Calculated properties

Compound  System  Functional  Nearest-neighbour distance from the molecule's Cl to surface Ru [Å]  Nearest-neighbour distance from the molecule's Mo to surface Ru [Å]  Nearest-neighbour distance from the molecule's Mo to surface O [Å]  z-position of the precursor Mo relative to the top heavy atom of the undisturbed layer [Å]  Bader net charge of the adsorbate [e]
Ru(0001), with a quarter layer of O in hcp hollows (2×2)  MoO2Cl2 adsorbed on a full inhibitor layer of (dimethylamino)trimethylsilane (bound by SiMe3(NMe2) → SiC3H9* + C2H6N*; 1.1 per nm²), less one molecule per cell,, 1.76 nm² cell  r2SCAN+rVV10  2.44  2.75  2.00  -1.2  -0.58